Computed values

With SCAN+rVV10, we obtain for SrIr₆SiAs₃ in P6̄m2, #187 a N(E) within ~0.4 eV of E_F of 0.383 states/eV per atom.

With HSE06, we obtain for HfTa₂AlC₂ in P6₃/mmc, #194 a N(E) within ~0.4 eV of E_F of 0.236 states/eV per atom.

With PBEsol, we obtain for neutral interstitial O in hexagonal Nb₅Ge₃ (supercell of 32 atoms) a N(E) within ~0.4 eV of E_F of 0.610 states/eV per atom.

Calculations on CuAu₅ in P2/m, #10 with mBEEF yield a N(E) within ~0.4 eV of E_F of 0.288 states/eV per atom.

With PBEsol, we obtain for a neutral Yb-site vacancy (14-fold site) in Yb₅Cu₂Cd in I4/mcm, #140 (supercell of 32 atoms) (remark: doubtful: the average over energy may be far from the value at the Fermi level itself, and can even change the other way) a N(E) within ~0.4 eV of E_F of 6.469 states/eV per atom.

Calculations on Na at the Ge position in A15 niobium-germanium (1 out of 8) with PBEsol yield a N(E) within ~0.4 eV of E_F of 1.082 states/eV per atom.

With mTASK, we obtain for a neutral N-site vacancy (next to 3 Hf and 3 In) in Sc₂InHf₂N₅ in C2/m, #12 (supercell of 30 atoms) a N(E) within ~0.4 eV of E_F of 0.139 states/eV per atom.

Calculations on Bi at the W position in NbW₂MoS₈ in Imm2, #44 (1 out of 4) with rev-vdW-DF2 yield a N(E) within ~0.4 eV of E_F of 0.407 states/eV per atom.

With rev-vdW-DF2, we obtain for Mn at the Fe position (next to 8 Fe) in Fe₅Si₃ in Im3̄m, #229 (5% Mn-doped) a N(E) within ~0.4 eV of E_F of 0.575 states/eV per atom, a spin polarization around the Fermi energy of 29.28 %, a total spin magnetic moment of the cell of 14.61 μB and a largest atomic spin magnetic moment of 2.464 μB.

Calculations on a neutral Cu interstitial in Ca2Pt7CuP3 in I-4m2 (26-atom cell) with AM05 yield a N(E) within ~0.4 eV of E_F of 0.423 states/eV per atom.

Calculations on Cu substituting for Co (next to 6 Co, 3 Rh and 3 Ru) in Ru5Rh3Co4 in P3m1 (6.25% Cu) with PBEsol yield a N(E) within ~0.4 eV of E_F of 1.088 states/eV per atom, a spin polarization around the Fermi energy of -11.06 %, a total spin magnetic moment of the cell of 21.85 μB and a largest atomic spin magnetic moment of 1.710 μB.

Calculations on S at the P position in rock-salt indium phosphide in Fm3̄m, #225 (1 out of 16) with r2SCAN+SOC yield a N(E) within ~0.4 eV of E_F of 0.409 states/eV per atom.

With PBEsol, we obtain for Sb at the Si position in TiRuSi in Pnma, #62 (12.5% Sb-doped) a N(E) within ~0.4 eV of E_F of 0.567 states/eV per atom.

Calculations on Hf₅CdSi₄ in P1, #1 (short dopant–dopant distance) with HISS yield a N(E) within ~0.4 eV of E_F of 0.345 states/eV per atom.

Calculations on Ni at the Cu position in YCu₆O₈Cl in Fm3̄m, #225 (1 out of 12) with r2SCAN+rVV10 yield a N(E) within ~0.4 eV of E_F of 0.461 states/eV per atom.

Calculations on vanadium at the Ti position in Ti₃Cr₂Si₃ in P6₃/mcm, #193 (1 out of 12) with r2SCAN+SOC yield a N(E) within ~0.4 eV of E_F of 0.745 states/eV per atom.

With PBEsol, we obtain for Mn4AlFeCo2C8 in C2 a N(E) within ~0.4 eV of E_F of 0.633 states/eV per atom, a spin polarization around the Fermi energy of -0.85 % and a mixing energy relative to Mn₂FeCoC₄ and Mn₂AlCoC₄ in the I4̄ structure of -1.628 meV/atom.

Calculations on a neutral Hf vacancy (14-fold site) in Hf2Pd2Cu2InGa in P-4m2 (32-atom cell) with PBEsol yield a N(E) within ~0.4 eV of E_F of 0.444 states/eV per atom.

Calculations on Cd at the Cu position in GdCuO₃ in R3̄c, #167 (1 out of 8) with r2SCAN (remark: doubtful: the cells may be in different spin or electronic states, so their differences needn't come from the stated change) yield a N(E) within ~0.4 eV of E_F of 0.127 states/eV per atom, a spin polarization around the Fermi energy of 38.46 % and a total spin magnetic moment of the cell of 57 μB.

With vdW-DF-cx, we obtain for a neutral Zr-on-Y antisite in Y₄ZrN₅ in I4/m, #87 (supercell of 30 atoms) a N(E) within ~0.4 eV of E_F of 0.184 states/eV per atom.

With HSE06, we obtain for RuIr₅ in Cmmm, #65 a N(E) within ~0.4 eV of E_F of 0.665 states/eV per atom.

Calculations on Si at the In position (6-fold site) in CaMnIn₄Se₈ in R3m, #160 (1 out of 8) with rMS-RPBEl yield a N(E) within ~0.4 eV of E_F of 0.141 states/eV per atom, a spin polarization around the Fermi energy of 10.68 %, a total spin magnetic moment of the cell of 9.858 μB and a largest atomic spin magnetic moment of 4.322 μB.

With AM05, we obtain for Ge substituting for Si (next to 3 Hf and 6 Pt) in ScHfPt4Si2 in Amm2 (25% Ge) a N(E) within ~0.4 eV of E_F of 0.348 states/eV per atom.

With HSE06+D3(BJ), we obtain for Al at the Nb position (site 3 of 3) in 4Ha-niobium diselenide (1 out of 12) a N(E) within ~0.4 eV of E_F of 0.552 states/eV per atom.

Calculations on MnFe₂Pt₈ in C2/m, #12 with PBEsol yield a N(E) within ~0.4 eV of E_F of 0.969 states/eV per atom, a spin polarization around the Fermi energy of -3.59 %, a G_VRH of 90.49 GPa, an E_Hill of 241.2 GPa, a largest atomic spin magnetic moment of 3.655 μB and a ν (Hill average) of 0.333.

With PBEsol, we obtain for Co5Ni3 in I-4m2 a N(E) within ~0.4 eV of E_F of 1.084 states/eV per atom, a spin polarization around the Fermi energy of -65.28 % and a largest atomic spin magnetic moment of 1.719 μB.

Calculations on Cu at the Zn position in V₂Ir₉Zn in P4/mmm, #123 (1 out of 4) with PBEsol yield a N(E) within ~0.4 eV of E_F of 0.778 states/eV per atom.

With HSE06, we obtain for a neutral Ge-site vacancy (next to 1 Si and 3 Sn) in ordered Sn₀.₂Ge₀.₆Si₀.₂ in P1, #1 (supercell of 30 atoms) a N(E) within ~0.4 eV of E_F of 0.148 states/eV per atom.

With vdW-DF2, we obtain for a neutral Mg vacancy in Mg2Au4AgAl in R-3m (32-atom cell) a N(E) within ~0.4 eV of E_F of 0.266 states/eV per atom.

With revTPSS, we obtain for cobalt distannide in I4/mcm, #140 a N(E) within ~0.4 eV of E_F of 0.527 states/eV per atom.

With OFR2, we obtain for Y₂NiZn₇ in P4̄m2, #115 a N(E) within ~0.4 eV of E_F of 0.586 states/eV per atom.

With rVV10, we obtain for a neutral vanadium-on-Hf antisite (site 1 of 3) in VHf₃TaS₁₀ in P3m1, #156 (supercell of 45 atoms) a N(E) within ~0.4 eV of E_F of 0.398 states/eV per atom, a spin polarization around the Fermi energy of 57.59 %, a total spin magnetic moment of the cell of 4.253 μB and a largest atomic spin magnetic moment of 1.148 μB.